Compound & Symmetry & Theory & Result \\
\hline
Zr4AuGa3 & Pmm2 & r²SCAN & Re(ε) at 633 nm -0.13; imaginary permittivity ε″ at 633 nm 13 \\
Mg₂ZnAl & Amm2 & r²SCAN & absorption cross section per particle volume (C_abs/V) for a small sphere immersed in water, 400 to 700 nm 6.2 μm²/μm³; absorption cross section per particle volume (C_abs/V) for a small sphere immersed in water, 700 to 1350 nm 2.3 μm²/μm³ \\
ScNi & Pnma & r²SCAN & size of the Ni NMR quadrupolar coupling C_Q 16.8 MHz; position of the highest-frequency peak in the nickel NQR spectrum 8.47 MHz \\
Rb2PtH6 & Fm-3m & HSE & theoretical E_g^dir 5.08 eV; theoretical electronic band gap E_g with SOC included 4.94 eV; theoretical spin-orbit-corrected direct band-gap energy 4.94 eV \\
MgHfF₆ & R-3 & r²SCAN & energy above the convex hull 0.0 meV atom⁻¹; cohesive energy E_c 5.66 eV per atom; ρ 4.37 g cm⁻³; DFT+SOC formation energy -3.994 eV per atom \\
Y₃CSb & Cmmm & r²SCAN & DOS(E_F) (with SOC) 0.46 per eV per atom \\
FeCoB & Pmma & r²SCAN & elastic constant C11 432 GPa; elastic constant C12 178 GPa; elastic constant C13 145 GPa; elastic constant C22 367 GPa; elastic constant C23 179 GPa; elastic constant C33 456 GPa \\
LuAgPb & P-62m & r²SCAN & mean Bader effective charge Q_B of Lu 1.58 e; mean Bader effective charge Q_B of Ag -0.45 e; mean Bader effective charge Q_B of Pb -1.13 e \\